Simulation summary

At the DFT-PBEsol level, the band of the umbrella of CH3 bonded to C (mixed with the wag of CH2 bonded to C and N; 5 modes per cell) at the reacting site after the step Hf(NEtMe)4 → Hf(NEtMe)3* + NEtMe* on clean Si(100)-p(2×2) with buckled dimers (1.2 nm² cell) (remark: not checked against measurements; the product may have lower forms; rough, from few k-points) shows an absolute IR intensity A per cell (E ∥ surface, both directions summed) of 45 km/mol.

According to r2SCAN+rVV10, the band of the scissor of SiH2 bonded to two O (one mode per cell) at the reacting site after the step O-SiH3* + H2O → O-SiH2(OH)* + H2 (earlier: SiH3(NiPr2) binds at O-H and loses NiPr2 as HNiPr2) on Q³ α-cristobalite SiO2(101) surface (4.9 SiOH nm⁻²) (1.6 nm² cell) (remark: not checked against measurements; the product may have lower forms) has an infrared intensity per cell for polarization perpendicular to the surface of 56 km/mol.